First-principles data

Within DFT (LDA), Cs$_{2}$V$_{5}$O$_{13}$ (#107) (remark: doubtful: the moment doesn't fit the electron count, so bands are partly filled on this k-mesh) is found to have a calculated width of the largest electronic gap close to E$_{F}$ of 1.928 eV and a calculated energy of the lowest unoccupied state relative to the highest occupied state of 0.000 eV.
Within DD-RSH-CAM, Fe substituting for W in scheelite-type BaWO4 (I41/a) (1 in 4) is found to have a calculated width of the largest electronic gap close to E$_{F}$ of 5.458 eV, a calculated energy of the lowest unoccupied state relative to the highest occupied state of 5.458 eV, a total spin moment m$_{s}$ of the cell of 2 μ_B and a largest single-site spin moment (m$_{max}$) of 3.159 μ_B.
P substituting for Si in Li$_{4}$Mg$_{2}$SiGe (#35) (sublattice concentration 1/4) was studied in r2SCAN0 (remark: doubtful), where its calculated width of the largest electronic gap close to E$_{F}$ equals 0.486 eV, its calculated energy of the lowest unoccupied state relative to the highest occupied state equals 0.000 eV, its total spin moment m$_{s}$ of the cell equals 0.000 μ_B and its largest single-site spin moment (m$_{max}$) equals 0.000 μ_B.
Within DFT-HSE06, HfTi3O8 (Immm) is found to have a calculated width of the largest electronic gap close to E$_{F}$ of 3.574 eV and a calculated energy of the lowest unoccupied state relative to the highest occupied state of 3.574 eV.
MgMnO$_{2}$ (#12) was studied in DD-RSH-CAM, where its calculated width of the largest electronic gap close to E$_{F}$ equals 5.165 eV, its calculated energy of the lowest unoccupied state relative to the highest occupied state equals 5.165 eV and its largest single-site spin moment (m$_{max}$) equals 4.527 μ_B.
Within DSH, Fe substituting for Al in rock salt aluminum nitride (sublattice concentration 1/16) (remark: doubtful: the run may have ended in a false, metastable or unconverged electronic or spin state) is found to have a calculated width of the largest electronic gap close to E$_{F}$ of 3.019 eV, a calculated energy of the lowest unoccupied state relative to the highest occupied state of 3.019 eV, a total spin moment m$_{s}$ of the cell of 1 μ_B and a largest single-site spin moment (m$_{max}$) of 1.099 μ_B. Experiment gives undoped AlN (adamantine, P63mc) a band gap of 6.2 eV (300 K).
Within vdW-DF2, HfSn$_{3}$S$_{4}$Se$_{4}$ (#156) is found to have a calculated width of the largest electronic gap close to E$_{F}$ of 0.624 eV and a calculated energy of the lowest unoccupied state relative to the highest occupied state of 0.624 eV.
Within DD-r2SCANH, S substituting for Te in ordered GaTe$_{0.25}$Se$_{0.75}$ (#31) (sublattice concentration 1/4) is found to have a calculated width of the largest electronic gap close to E$_{F}$ of 1.947 eV and a calculated energy of the lowest unoccupied state relative to the highest occupied state of 1.947 eV.
Within HISS, Ag substituting for Zn (site 2 of 2) in Mg$_{4}$Zn$_{3}$O$_{7}$ (#139) (dopant: Ag, 6.67%) (remark: doubtful) is found to have a calculated width of the largest electronic gap close to E$_{F}$ of 2.474 eV.
Within HSE03, Sn substituting for Cd in cubic cadmium selenide (#216) (sublattice concentration 1/16) is found to have a calculated width of the largest electronic gap close to E$_{F}$ of 0.860 eV and a calculated energy of the lowest unoccupied state relative to the highest occupied state of 0.860 eV. Experiment gives undoped CdSe (zincblende, F-43m) a band gap of 1.7 eV (300 K).
A neutral Zn vacancy in Cd3ZnS2Te2 (P3m1) (32-atom cell) was studied in DFT-r2SCAN (remark: doubtful), where its calculated width of the largest electronic gap close to E$_{F}$ equals 0.724 eV.
Hg substituting for Sb (site 2 of 3) in Ge$_{2}$BiSb$_{3}$Te$_{8}$ (#8) (sublattice concentration 1/9) was studied in DFT-HSE06, where its calculated width of the largest electronic gap close to E$_{F}$ equals 0.320 eV and its calculated energy of the lowest unoccupied state relative to the highest occupied state equals 0.000 eV.
sodium permanganate (#14) was studied in SCAN+rVV10, where its calculated width of the largest electronic gap close to E$_{F}$ equals 2.090 eV and its calculated energy of the lowest unoccupied state relative to the highest occupied state equals 2.090 eV.
P substituting for Se in MgSe (P42/mnm) (1 in 16) was studied in DFT-r2SCAN, where its calculated width of the largest electronic gap close to E$_{F}$ equals 2.080 eV and its calculated energy of the lowest unoccupied state relative to the highest occupied state equals 0.952 eV. As measured, undoped MgSe (zinc blende, F-43m) has a band gap of 4.05 eV (300 K).
Within DFT-r2SCAN, F substituting for O (2-fold site) in NiZnGeO$_{4}$ (#63) (sublattice concentration 1/16) (remark: not the ground state; doubtful: the moment doesn't fit the electron count, so bands are partly filled on this k-mesh) is found to have a calculated width of the largest electronic gap close to E$_{F}$ of 1.236 eV and a calculated energy of the lowest unoccupied state relative to the highest occupied state of 0.000 eV.
Within revPBE0, GaAl$_{5}$As$_{4}$Sb$_{2}$ (#156) is found to have a calculated width of the largest electronic gap close to E$_{F}$ of 1.374 eV and a calculated energy of the lowest unoccupied state relative to the highest occupied state of 1.374 eV.